Computed values

r²SCAN predicts that Y8SiSe4S3 (R-3m) has a real dielectric function ε1(633 nm) of -1.6 and an ε2 at 633 nm of 3.6.
r²SCAN gives intermetallic VMnGa2 (#123) a real dielectric function ε1(633 nm) of 1.2 and an ε2 at 633 nm of 21.
r²SCAN predicts that Zr3Ir2AuAl3 (P-62m) has a real dielectric function ε1(633 nm) of 3.1 and an ε2 at 633 nm of 27.
r²SCAN gives intermetallic Ca2NiCu (#11) a real dielectric function ε1(633 nm) of -3.8 and an ε2 at 633 nm of 14.
r2SCAN+rVV10 gives La2TeS (#166) a real dielectric function ε1(633 nm) of -1.2 and an ε2 at 633 nm of 3.1.
r²SCAN predicts that Ca3Rh4P4 (I-43m) has a real dielectric function ε1(633 nm) of 1.2 and an ε2 at 633 nm of 15.
r²SCAN predicts that Ca4Zn (P-421c) has a real dielectric function ε1(633 nm) of -9.1 and an ε2 at 633 nm of 5.1.
r²SCAN gives the lithium samarium germanide Li2Sm2Ge3 (#63) a real dielectric function ε1(633 nm) of 11 and an ε2 at 633 nm of 18.
r²SCAN predicts that the calcium rhodium germanide CaRhGe (#14) has a real dielectric function ε1(633 nm) of -0.36 and an ε2 at 633 nm of 15.
r²SCAN gives intermetallic HfNiCuAl (#216) a real dielectric function ε1(633 nm) of -0.31 and an ε2 at 633 nm of 12.
r²SCAN predicts that intermetallic FeCoRuAl (#216) has a real dielectric function ε1(633 nm) of 19 and an ε2 at 633 nm of 35.
r²SCAN predicts that ZrAgB (Cmcm) has a real dielectric function ε1(633 nm) of 2.9 and an ε2 at 633 nm of 17.